DFT results

the gas-phase dissociation Si(nPr)(OMe)2 → Si(nPr)(OMe) + OCH3 was studied in PBE0-D3(BJ)//ωB97X-D3(BJ) (remark: not checked against measurements), where its BDE at 0 K equals 3.33 eV. Within harmonic transition-state theory on RPBE//rev-vdW-DF2, the reaction Ti(N(CH3)2)2(C2H5)Cl* → Ti(N(CH3)2)2(C2H4)Cl* + H* on Al-terminated Al3Ti(110) (remark: further bonds break past the saddle) is found to have a log10 of the rate constant of the forward reaction in s⁻¹ at 200 °C of 8.0, a log10 of the rate constant of the forward reaction in s⁻¹ at 300 °C of 8.8, a log10 of the rate constant of the forward reaction in s⁻¹ at 400 °C of 9.4 and a log10 of the reverse rate constant in s⁻¹ at 300 °C, per site at unit coverages of 12.5. Within binary-encounter-Bethe (BEB) theory on Hartree-Fock orbitals with an ωB97M-V threshold, gaseous GeEt4 (name: tetraethylgermane) (remark: not checked against measurements) is found to have an electron-impact ionization rate constant (Maxwellian EEDF, T$_e$ = 2 eV) of 7.1e-16 m³/s, an electron-impact ionization rate constant (Maxwellian EEDF, T$_e$ = 3 eV) of 5.4e-15 m³/s, an electron-impact ionization rate constant (Maxwellian EEDF, T$_e$ = 5 eV) of 3.5e-14 m³/s and an electron-impact ionization rate constant (Maxwellian EEDF, T$_e$ = 10 eV) of 1.8e-13 m³/s. Within RPBE-D3//r2SCAN+rVV10, Si(nPr)Cl3 adsorbed on amorphous SiO2 with 4.1 OH per nm² (molecular adsorption, coverage 0.69 nm⁻²) (remark: the same calculation in r2SCAN+rVV10 missed its lab check; one small patch, and a learned potential made the glass; the surface is metastable, as it has a lower form) is found to have an E$_{ads}$ (negative for stable adsorption) of -0.82 eV. The reaction MoCl5 → MoCl4* + Cl* at a full inhibitor layer of acetic acid (bound by AcOH → C2H3O2* + ½ H2; 6.7 per nm²), less one molecule per cell, on clean Cu(111) surface (1.48 nm² slab cell, gas phase at 10 Pa) was studied in transition-state theory on optB88-vdW//r2SCAN+rVV10 (remark: not checked against measurements; from a constrained structure, not a true saddle; the inhibitors move aside, over an unknown barrier; the top may be a constrained point on the way into the layer; with estimated vibrations), where its log10 of the back-reaction rate constant in s⁻¹ at 400 °C equals 7.1. An O atom (bonded to 2 Ga and 1 Zn; 3.32 Å from the defect) at an O vacancy (charge +2; the missing O was bonded to 1 Ga and 2 Zn; nearest metals Zn at 2.4 Å, Zn at 2.6 Å, Ga at 2.8 Å, Ga at 3.4 Å and Ga at 3.4 Å) in amorphous indium gallium zinc oxide with an atomic ratio of In:Ga:Zn = 1:3:2 was studied in LAK on r2SCAN geometries (remark: such values missed their lab check; a learned potential made the glass), where its ¹⁷O quadrupolar coupling constant C_Q equals 4.73 MHz. Within r²SCAN, a Ga atom (bonded to 5 O; 3.95 Å from the defect) at an O vacancy (charge +2; the missing O was bonded to 1 In, 1 Ga and 1 Zn; nearest metals Zn at 2.3 Å, Zn at 2.8 Å, Ga at 3.0 Å, Ga at 3.0 Å and In at 3.2 Å) in amorphous InGaZnO$_4$ quenched at 3 K/ps (remark: not checked against measurements; a learned potential made the glass; without the cell's charged background, about 0.2 eV higher per unit of positive charge; with the core hole its sign may differ) is found to have a Ga 1s XPS binding energy shift (initial-state approximation) referenced to the mean of all Ga sites in the defect-free film of 0.05 eV and a Ga 1s BE shift (initial state only, same atom, defective minus pristine) of -0.03 eV. Within r2SCAN+rVV10, the reaction HfCp(NMe2)3 → C11H22HfN3* + H* (by C-H scission; HfCp(NMe2)3 = (cyclopentadienyl)tris(dimethylamido)hafnium) at a full inhibitor layer of (dimethylamino)trimethylsilane (bound by SiMe3(NMe2) → SiC5H14N* + ½ H2; 2.0 per nm²), less one molecule per cell, on clean W(110) surface (in-plane cell area 1.48 nm²) (remark: not checked against measurements; an unconfirmed saddle) is found to have an apparent barrier (transition state vs. separated reactants) of -1.45 eV, a barrier height measured from the adsorbed state of 0.74 eV and an E$_{TS}$(inhibited) − E$_{TS}$(uninhibited), each at its best site of 1.76 eV. O on N's site in Si2N2O (space group Cmc21) (charge -2, spin 1/2, about C1 symmetry, nucleus: Si with 1 O at 1.71 Å and 2 N at 1.78 to 1.82 Å, 2.58 Å from the atom with the most spin) was studied in HSE (remark: this charge is never the stable one), where its N↑ − N↓ in the atom's Voronoi cell equals 0.178 electrons, its s-projected spin magnetization within the atom's PAW sphere equals -0.012 electrons, its p-orbital spin population in the atom's PAW sphere equals 0.032 electrons and its d-orbital spin population in the atom's PAW sphere equals 0.037 electrons. Within transition-state theory on HSE06-D3(BJ)//r2SCAN+rVV10, the ligand transfer O* + CCl4 → O-CCl3* + Cl*, which hands Cl to a top Hf atom (originally bonded to 5 O) on bare amorphous HfO2 (1.19 nm² cell) (remark: not checked against measurements; a lower path may exist; one patch of a glass that a learned potential made) is found to have a log10 of the rate of passing over the activation barrier in s⁻¹ per available site, gas reactant at 1 Torr, 150 °C of 2.6, a log10 of the rate of passing over the activation barrier in s⁻¹ per available site, gas reactant at 1 Torr, 250 °C of 2.5, a log10 of the rate of passing over the activation barrier in s⁻¹ per available site, gas reactant at 1 Torr, 350 °C of 2.5, a common logarithm of the elementary-step rate constant in s⁻¹ at 150 °C, referenced to the adsorbed state of 2.8, a common logarithm of the elementary-step rate constant in s⁻¹ at 250 °C, referenced to the adsorbed state of 4.7 and a common logarithm of the elementary-step rate constant in s⁻¹ at 350 °C, referenced to the adsorbed state of 6.1. SiH$_3$(NiPr$_2$) adsorbed on the β-Si$_3$N$_4$(0001) surface bearing 6.0 F and 6.0 NH groups per nm² (molecular adsorption, coverage 0.67 nm⁻²) was studied in RPBE-D3//r2SCAN+rVV10 (remark: not checked against measurements), where its E$_{ads}$ (negative for stable adsorption) equals -0.53 eV. Cu2Sb (space group P4/nmm) was studied in r2SCAN + Boltzmann transport (remark: this method missed its lab check), where its phonon-limited electrical resistivity along a at 373 K equals 11.1 micro-ohm cm, its ρ$_{ph}$ along the c axis at 373 K equals 14.1 micro-ohm cm and its orientationally averaged phonon-limited resistivity at 373 K equals 12.0 micro-ohm cm.